Calculated properties

gaseous CoCl2, name: cobalt dichloride | B2GP-PLYP-D3(BJ)//ωB97X-D3(BJ) (remark: not checked against measurements; spin-contaminated) | EA_ad: 2.69 eV | anion vertical electron detachment energy (VEDE): 2.89 eV
a shorted capacitor of wurtzite Zn0.67Mg0.33O (0001) between Ti-ended TiN(111) electrodes, 8 cation planes thick, ordered alloy with zigzag chains of the rarer cation, rock-salt TiN strained to fit the film, single domain, at the interface that the polarization points away from | r2SCAN+rVV10 (remark: not checked against measurements; the electrode is strained by up to 6.1%; an interface reacted) | density of atomic contacts across the interface between film-side Mg and electrode-side Ti: 11.0 per nm² | minimum Mg(film)–Ti(electrode) interatomic distance d_min: 2.99 Å | average Mg(film)–Ti(electrode) contact distance: 2.99 Å
otherwise hydrogen-terminated Si(110) surface, reaction Si2H6(g) → SiH3* + SiH3* (dissociative adsorption) at two bonded surface atoms (bare Si and bare Si), 1.25 nm² supercell | transition-state theory on HSE06-D3(BJ)//r2SCAN+rVV10 with a ωB97M-V cluster correction (remark: r2SCAN+rVV10 missed its lab check on barriers) | base-10 logarithm of the per-site rate (s⁻¹, per free site) of barrier crossing from the gas at 1 Torr and 400 °C: 1.1 | base-10 logarithm of the per-site rate (s⁻¹, per free site) of barrier crossing from the gas at 1 Torr and 600 °C: 1.3 | base-10 logarithm of the per-site rate (s⁻¹, per free site) of barrier crossing from the gas at 1 Torr and 800 °C: 1.5 | base-10 logarithm of the per-site rate (s⁻¹, per free site) of barrier crossing from the gas at 1 Torr and 1000 °C: 1.6 | log10 k (s⁻¹) for barrier crossing from the adsorbed state, 400 °C: 8.3 | log10 k (s⁻¹) for barrier crossing from the adsorbed state, 600 °C: 9.3
the reaction HBr* → Br* + H* on Si-terminated tetragonal MoSi2(112) | harmonic transition-state theory on rev-vdW-DF2 (remark: this method missed its lab check on barriers) | log10(k1/s⁻¹), forward step, T = 200 °C: 12.1 | log10(k1/s⁻¹), forward step, T = 300 °C: 12.1 | log10(k1/s⁻¹), forward step, T = 400 °C: 12.0 | base-10 logarithm of the per-site reverse rate constant in s⁻¹ at 300 °C and unit coverages: -2.5 | reactive sticking coefficient at 300 °C (log10): -0.2
0.25 ML O(fcc)/Ir(111)-(2×2), C atom (bonded to H, 2 C and Mg; one of 5 alike) of intact adsorbed MgCp2, adsorption density 0.98 nm⁻² | RPBE ΔSCF on r2SCAN+rVV10 geometries (remark: not checked against measurements; partly dissociated, with a bond stretched by over 18%) | core-level C 1s binding-energy shift (relative to C bonded to H, 2 C and Mg in gaseous MgCp2, after adding the adsorbate-free surface's work function): -0.57 eV
Ru(0001)-(2×2) with 0.25 ML of O in hcp sites, C atom (bonded to O and 2 C, and to Ru of the surface) of intact adsorbed hexafluoroacetylacetone (enol), adsorption density 0.99 nm⁻² | RPBE ΔSCF on r2SCAN+rVV10 geometries (remark: not checked against measurements) | core-level C 1s binding-energy shift (relative to C bonded to O and 2 C in gaseous Hhfac, 1.23, 1.43 and 1.54 Å from its heavy neighbours, after adding the adsorbate-free surface's work function): -3.65 eV
bare Ge(100), with buckled dimers (p(2×2)), Zn atom (in C2H5Zn; bonded to C, and to Ge of the surface) of reacted ZnEt2 (split into C2H5Zn (on Ge) and C2H5 (on Ge)), coverage 0.78 per nm² | PBEsol ΔSCF on r2SCAN+rVV10 geometries (remark: its lab check passed, but had no case like this; its calibration, in a metal, may not carry over; other products may be lower) | Zn 2p3/2 binding energy (referenced to the vacuum level of the adsorbate-free surface, calibrated to one measured line): 1026.78 eV
amorphous oxide with a metal composition of In:Ga:Zn = 2:1:1, In atom (neighbours O at 2.11, 2.15, 2.16, 2.24, 2.34 and 2.53 Å; nearest metal Ga at 3.14 Å; 2.52 Å from the defect) at interstitial H (charge 0; as H on metal; nearest metals Zn at 1.7 Å, In at 2.5 Å, Ga at 2.6 Å, In at 2.7 Å and In at 2.7 Å) | HSE06 on r2SCAN geometries (remark: a learned potential made the glass; this form is never the stable one in HSE06) | local s spin magnetization inside the PAW sphere: -0.004 electrons | l = 1 projected spin population in the atom's PAW augmentation sphere: -0.002 electrons | d contribution to the atomic spin moment inside the PAW sphere: 0.003 electrons
SiO2(0001) (α-quartz) with a surface hydroxyl density of 9.7 nm⁻² in the form of geminal silanols, etch step (*O)2Si(OH)2 + HF(g) → (*O)2SiF(OH) + H2O(g) (HF replacing OH), 1.44 nm² supercell | ωB97M-V//r2SCAN+rVV10 (remark: r2SCAN+rVV10 missed its lab check on barriers) | barrier height measured from the adsorbed state: 1.12 eV | transition state energy with respect to the separated reactants: 0.66 eV | energy barrier of the back reaction from the adsorbed products: 1.13 eV
elementary step acac* + H2O* -> Hacac* + OH* on the Pt(111) surface, Hacac: acetylacetone (enol), acac: acetylacetonate | optB88-vdW//rev-vdW-DF2 (remark: not checked against measurements) | ΔE of reaction with adsorbates at infinite separation: 0.32 eV
free-standing (100) slab of nonpolar orthorhombic (Pbcn) ZrO2 with 6 cation layers, orientation given in the axes of a 5.0 × 5.6 × 5.2 Å cell, both faces clean | HSE06 on r2SCAN+rVV10 geometries (remark: not checked against measurements) | parent-crystal ΔE vs. bulk monoclinic (P21/c): 112.1 meV per cation
aqueous Si-Si bond oxidation reaction SiH2(OH)-SiH2SiH3 + H2O2 (cluster model of silicon), microsolvated by 3 additional H2O, c(etchant) = 1 mol/L, oxidation in multiple steps | LC-ωPBE-D3(BJ)/SMD//B3LYP-D4 (remark: this method missed its lab check) | G(reactant complex) − G(separated reactants) at 25 °C: 25.1 kJ/mol | G(TS1) − G(separated reactants) for Si–O bond formation with H transfer at 25 °C: 77.8 kJ/mol | relative Gibbs energy of the intermediate adduct (25 °C, separated reactants taken as zero): 77.5 kJ/mol | G_rel of TS2 (Si–O formation + Si–Si scission + O–O scission + H transfer, 25 °C, zero at isolated reactants): 127.9 kJ/mol | G_rel of the product complex (25 °C, reference: infinitely separated reactants): -492.4 kJ/mol
the gas-phase dissociative electron attachment e⁻ + SnH3(NHtBu) → SnH2(NHtBu) + H⁻ | B2GP-PLYP-D3(BJ)//ωB97X-D3(BJ) (remark: not checked against measurements) | thermochemical threshold Eth(0 K): 2.45 eV
pair of neutral Ar and Os atoms in vacuum, lowest-lying state found, unrestricted orbitals | scalar-relativistic MP2 (remark: unlike r2SCAN's) | net number of unpaired electrons at 0.9 Å: 0.00
cubic In2O3, Fe interstitial migration, path: the lowest for long-range travel, charge +2 | PBEsol (remark: a rival form or path lies close; not checked against measurements) | migration volume ΔVm = ∂Em/∂P: 4.6 Å^3
PtSi in Pnma, substrate-free layer, 1.08 nm thick, parallel to the (010) plane, 6 monolayers | RPBE on rescaled r2SCAN geometries (remark: not checked against measurements) | excess energy with respect to bulk at 0 K: 0.219 eV/atom | effective surface energy γ_eff at 0 K (excess energy per nominal area): 1.23 J m⁻²
pair of neutral He and Li atoms in vacuum, lowest-energy electronic solution found, vs. two non-interacting atoms | scalar-relativistic r2SCAN (remark: not checked against measurements) | E_int at R = 2 Å: 0.244 eV | E_int at R = 2.2 Å: 0.194 eV | E_int at R = 2.4 Å: 0.152 eV | E_int at R = 2.6 Å: 0.115 eV | E_int at R = 2.8 Å: 0.083 eV | E_int at R = 3 Å: 0.059 eV
a-InGaZnO4 (low density, 5.24 g/cc), O atom (bonded to 1 In, 1 Ga and 1 Zn at 1.85 to 2.11 Å), pristine, quenched model 7 | r2SCAN with semicore states (remark: such values missed their lab check; a learned potential made the glass) | ¹⁷O quadrupole coupling constant (C_Q): 5.19 MHz
P42/nmc-phase HfO2 with 3.12% O-site vacancies left uncompensated, epitaxially constrained to the polar phase's -2% biaxially strained (001) plane, in its own most stable orientation, Hf32O62 cell | r2SCAN+rVV10 | density ρ: 10.650 g/cm³ | effective polar phonon frequency: 156 cm^-1
Mo at the coincidence interface of Ru(0001) with Ti-terminated TiN(111), one solute atom per 1.01 nm², matched at 16:13 surface cells, rotated by 13.9°, TiN strained by 0.3% and 0.3% | RPBE (remark: not checked against measurements; an idealized interface, with no sites tried inside the TiN) | energy change on moving the solute from a substitutional site in bulk Ru to the most stable segregation site: -0.10 eV
gaseous Ru(allyl)Br(CO)3⁻, doublet, rearranged, anion of: (allyl)bromotricarbonylruthenium | ωB97X-D3(BJ) | Ru-C distance (min.): 1.865 Å | Ru–Br distance: 2.579 Å
hydrogenated amorphous SiCN with 39 atomic percent hydrogen (simulated as Si36N22C28H54), reaction Si-CH3 + H2S → Si-SH + CH4 of one molecule with one Si-CH3 bond, one typical scissile bond (1.87 Å), attack at Si bearing 1 H and 3 C, leaving-group C attached to 3 H and 1 Si at 105°, 113° and 114° to the scissile bond | r2SCAN+rVV10 (remark: this method missed its lab check on reaction energies; the glass is a bond-switching model) | reaction free energy (25 °C, 1 bar of each gas, by-product in the gas phase): -0.73 eV | reaction free energy (400 °C, 1 bar of each gas, by-product in the gas phase): -0.67 eV | reaction free energy (900 °C, 1 bar of each gas, by-product in the gas phase): -0.58 eV
H interstitial near the amorphous Al2O3/amorphous InGa3Zn2O8 interface, distance to interface 2 = 2.4 Å, in a-Al2O3, CN(O) = 1 at q = +1, CN(Al) = 2 at q = -1 | HSE06 (remark: one site in one model; this method missed its lab check) | isotropic part of the 1H hyperfine tensor at the atom with the largest spin, charge state 0: 1037.6 MHz
scission of chemisorbed SiCl2CH3 into adsorbed SiClCH3 and adsorbed Cl on CsCl-type RuSi(110) with Ru/Si termination | rev-vdW-DF2 | transition-state Si–Cl bond length for the bond being broken: 2.77 Å | TS imaginary mode frequency with a frozen slab (absolute value): 81 cm^-1 | total net Bader charge of the adsorbed species in the TS geometry: -0.13 e | E_ZPE(TS) − E_ZPE(IS): -0.02 eV